diamond cubic Si in Fd-3m, Ir on Si's site, charge 0, spin 1/2, about C3v symmetry, nucleus: Si with 4 Si at 2.35 to 2.36 Å, 3.95 Å from the atom with the most spin, mean of 3 alike by r2SCAN on HSE06 geometries (remark: the isotropic part lacks core polarization) => Si-29 contact hyperfine constant -43.8 MHz, ²⁹Si anisotropic HFCC A_aniso (A∥ = A_iso + 2A_aniso) -5.36 MHz
alpha-quartz SiO2 in P3221, interstitial O, charge +1, spin 1/2, about C1 symmetry, nucleus: Si with 4 O at 1.60 to 1.63 Å, 4.03 Å from the atom with the most spin by DD-PBE0 on HSE06 geometries (remark: the isotropic part lacks core polarization) => Si-29 contact hyperfine constant 0.77 MHz, ²⁹Si anisotropic HFCC A_aniso (A∥ = A_iso + 2A_aniso) -0.20 MHz
4H-carborundum, V_Si–Cl_C complex, 4H polytype, charge +2, spin 3/2, on the hexagonal site of Si and the quasi-cubic site of C, about Cs symmetry, nucleus: Si with 4 C at 1.84 to 1.90 Å, 1.84 Å from the atom with the most spin by PBEsol on HSE06 geometries (remark: a state with opposed spins is lower; the ground state is unsure; the isotropic part lacks core polarization) => Si-29 contact hyperfine constant 8.83 MHz, ²⁹Si anisotropic HFCC A_aniso (A∥ = A_iso + 2A_aniso) 0.14 MHz
beta-trisilicon tetranitride in P6₃/m, Cᵢ, charge +3, spin 1/2, about Cs symmetry, nucleus: Si with 4 N at 1.70 to 1.87 Å, 2.35 Å from the atom with the most spin, mean of 2 alike by PBEsol on HSE06 geometries (remark: the isotropic part lacks core polarization) => Si-29 contact hyperfine constant -34.3 MHz, ²⁹Si anisotropic HFCC A_aniso (A∥ = A_iso + 2A_aniso) -0.77 MHz